First-principles data

compound, symmetry, method, surface energy [J/m²]
IrTiZr (011) surface, Imma, r²SCAN, 2.4